Calculated properties

When the etch step (*CH2)(*O)2SiF + HF(g) + NH3(g) → (*CH2)(*O)SiF2 + *OH + NH3(g) (HF breaking the Si-O back bond, with NH3 as the proton's relay; CH2 in place of one of the site's O neighbours) on single-silanol-terminated (101) surface of α-cristobalite SiO2 with a hydroxyl density of 4.9 nm⁻² (1.63 nm² cell) is calculated with HSE06-D3(BJ)//r²SCAN+rVV10 with a ωB97M-V cluster correction (remark: not checked against measurements; a better way to the gas may need less), the desorption energy of the gaseous product is 0.58 eV.